Compound	Case	Theory	Remark	Energy relative to the unstrained cell [meV/atom]	Uniaxial stress, positive in tension [GPa]
face-centered tetragonal In	-2.4% uniaxial strain along [100]	r²SCAN	doubtful: the k-mesh, or the interpolation on it, may be too coarse	0.146	-0.417